First-principles data

According to WC, Sr2CoPt3Si4 [P-4m2, No. 115] has a density of electronic states g(E) within roughly 0.2 eV on either side of the Fermi level of 0.467 states/eV per atom, a spin polarization near the Fermi level of 1.78 % and a maximum local spin moment of 0.834 μ_B.
At the PBEsol level, Zr3W2 [I4/mmm, No. 139] (under uniaxial strain of -1.6% in the [001] direction) shows a density of electronic states g(E) within roughly 0.2 eV on either side of the Fermi level of 1.482 states/eV per atom, an E_strain of 1.756 meV/atom and an applied uniaxial stress (σ > 0 for tension) of -1.542 GPa.
According to PBEsol, BaCdAg2Te2F2 [P4mm, No. 99] has a density of electronic states g(E) within roughly 0.2 eV on either side of the Fermi level of 0.208 states/eV per atom.
According to vdW-DF-cx, ScTa2Ga4 [I4/mmm, No. 139] (in the unit cell of ScV2Ga4) has a density of electronic states g(E) within roughly 0.2 eV on either side of the Fermi level of 0.392 states/eV per atom.
According to r2SCAN+SOC, Hf4MoIr3 [I4/mmm, No. 139] has a density of electronic states g(E) within roughly 0.2 eV on either side of the Fermi level of 0.343 states/eV per atom.
According to r2SCAN-L, W3Si2 [P4/mbm] (+2% biaxial strain in the (001) plane, other dimensions held) has a density of electronic states g(E) within roughly 0.2 eV on either side of the Fermi level of 0.539 states/eV per atom.
At the PBEsol level, Sc2Te [P63mc, No. 186] shows a density of electronic states g(E) within roughly 0.2 eV on either side of the Fermi level of 1.369 states/eV per atom.
According to LDA, BaYFe2O5 [P4/mmm, No. 123] (remark: not the ground state) has a density of electronic states g(E) within roughly 0.2 eV on either side of the Fermi level of 0.513 states/eV per atom, a spin polarization near the Fermi level of -39.46 % and a maximum local spin moment of 3.043 μ_B.
At the r²SCAN level, Pb2ZnSnTe4 [P4/mmm, No. 123] (under 0.5 GPa) shows a density of electronic states g(E) within roughly 0.2 eV on either side of the Fermi level of 0.142 states/eV per atom.
At the PBEsol+SOC level, UPSe [P4/nmm] (+0.8% uniaxial strain along [001]) (remark: doubtful) shows a density of electronic states g(E) within roughly 0.2 eV on either side of the Fermi level of 1.578 states/eV per atom, a maximum local spin moment of 1.490 μ_B and a max. abs. orbital moment on a single atom of 2.008 μ_B. Experimentally, unstrained UPSe (ZrSiS type, P4/nmm) has an ordered moment of 1.4 μB (for U).
At the LDA level, NiAlPb [F-43m, No. 216] shows a density of electronic states g(E) within roughly 0.2 eV on either side of the Fermi level of 0.343 states/eV per atom and a Fermi velocity averaged over the Fermi surface of 9.474 10⁵ m/s.
According to PBEsol, TaGeW2Si2 [Amm2, No. 38] (in the unit cell of HfGeW2Si2) has a density of electronic states g(E) within roughly 0.2 eV on either side of the Fermi level of 0.555 states/eV per atom.
At the PBEsol level, SnGe4C [Cm, No. 8] (under uniaxial strain of -1% in the [001] direction) shows a density of electronic states g(E) within roughly 0.2 eV on either side of the Fermi level of 0.097 states/eV per atom, an E_strain of 0.607 meV/atom and an applied uniaxial stress (σ > 0 for tension) of -0.931 GPa.
According to AM05, Cd2WVN4 [P-6m2] has a density of electronic states g(E) within roughly 0.2 eV on either side of the Fermi level of 0.351 states/eV per atom, a spin polarization near the Fermi level of -35.52 % and a maximum local spin moment of 0.302 μ_B.
According to LDA, ScAgNiGa [P-6m2, No. 187] has a density of electronic states g(E) within roughly 0.2 eV on either side of the Fermi level of 0.543 states/eV per atom.
At the PBEsol level, NbRe2Se2Te4 [P3m1, No. 156] shows a density of electronic states g(E) within roughly 0.2 eV on either side of the Fermi level of 0.840 states/eV per atom, a spin polarization near the Fermi level of 14.81 % and a maximum local spin moment of 0.481 μ_B.
According to r²SCAN, FeMn2TiO6 [R3, No. 146] has a density of electronic states g(E) within roughly 0.2 eV on either side of the Fermi level of 0.381 states/eV per atom, a spin polarization near the Fermi level of -99.80 % and a maximum local spin moment of 4.191 μ_B.
At the PBEsol level, Ag2Li2RhO4 [C2/m, No. 12] shows a density of electronic states g(E) within roughly 0.2 eV on either side of the Fermi level of 0.552 states/eV per atom, a spin polarization near the Fermi level of -49.69 % and a maximum local spin moment of 0.429 μ_B.
At the r²SCAN level, MnRh2In [P4/mmm, No. 123] (biaxial ε∥ = +2%, (001) plane) shows a density of electronic states g(E) within roughly 0.2 eV on either side of the Fermi level of 0.386 states/eV per atom, a Fermi velocity averaged over the Fermi surface of 4.715 10⁵ m/s, a spin polarization near the Fermi level of 32.58 %, a maximum local spin moment of 4.098 μ_B, an E_strain of 8.796 meV/atom and a mean in-plane stress σ∥ (positive = tensile) of 4.603 GPa.
At the r2SCAN+rVV10 level, CrP2Se6 [R3, No. 146] (biaxial ε∥ = +3%, (0001) plane) shows a density of electronic states g(E) within roughly 0.2 eV on either side of the Fermi level of 0.501 states/eV per atom, a spin polarization near the Fermi level of 90.13 %, a maximum local spin moment of 2.941 μ_B, an E_strain of 11.37 meV/atom and a mean in-plane stress σ∥ (positive = tensile) of 2.363 GPa.
At the AM05 level, PdNi2In [I-4m2, No. 119] shows a density of electronic states g(E) within roughly 0.2 eV on either side of the Fermi level of 1.251 states/eV per atom and a Fermi velocity averaged over the Fermi surface of 2.125 10⁵ m/s.
At the r2SCAN+SOC level, Nb5W4Co [P4/mmm] (+1.5% biaxial strain in the (100) plane) (remark: not the ground state; doubtful) shows a density of electronic states g(E) within roughly 0.2 eV on either side of the Fermi level of 0.705 states/eV per atom.
At the LDA level, Ta3VCo2 [Fmm2, No. 42] (under uniaxial strain of +0.5% in the [001] direction) shows a density of electronic states g(E) within roughly 0.2 eV on either side of the Fermi level of 0.932 states/eV per atom.
At the GAM level, Ni7Pd2 [P-31m] shows a density of electronic states g(E) within roughly 0.2 eV on either side of the Fermi level of 1.914 states/eV per atom, a spin polarization near the Fermi level of -85.19 % and a maximum local spin moment of 0.781 μ_B.
According to SCAN, InGaAlP3 [I4mm, No. 107] (in the unit cell of InGaAlAs3) has a density of electronic states g(E) within roughly 0.2 eV on either side of the Fermi level of 0.311 states/eV per atom.
At the rSCAN level, TiAl2 [Pmmn, No. 59] (biaxial ε∥ = -0.75%, (001) plane) shows a density of electronic states g(E) within roughly 0.2 eV on either side of the Fermi level of 0.649 states/eV per atom.
According to PBEsol, W2RuCo3 [R-3m, No. 166] (in the unit cell of Nb2RuCo3) has a density of electronic states g(E) within roughly 0.2 eV on either side of the Fermi level of 1.536 states/eV per atom, a spin polarization near the Fermi level of -17.96 % and a maximum local spin moment of 0.740 μ_B.
At the r²SCAN level, La2Pt3Hg3 [Amm2, No. 38] (biaxial ε∥ = -0.8%, (001) plane) shows a density of electronic states g(E) within roughly 0.2 eV on either side of the Fermi level of 0.478 states/eV per atom, an E_strain of 1.050 meV/atom and a mean in-plane stress σ∥ (positive = tensile) of -0.874 GPa.
According to optB88-vdW, MnB [I41/amd, No. 141] has a density of electronic states g(E) within roughly 0.2 eV on either side of the Fermi level of 0.708 states/eV per atom, a spin polarization near the Fermi level of 24.76 % and a maximum local spin moment of 1.706 μ_B.
According to optB88-vdW, TaNiCo4 [F-43m, No. 216] has a density of electronic states g(E) within roughly 0.2 eV on either side of the Fermi level of 1.792 states/eV per atom, a spin polarization near the Fermi level of -65.77 % and a maximum local spin moment of 0.944 μ_B.
At the r²SCAN level, ZrZnPbAl [Pmmm, No. 47] shows a density of electronic states g(E) within roughly 0.2 eV on either side of the Fermi level of 0.441 states/eV per atom.
According to WC, Ba2TiNbO6 [P4/mmm] (+3.38% shear strain between [100] and [001]) has a density of electronic states g(E) within roughly 0.2 eV on either side of the Fermi level of 0.208 states/eV per atom.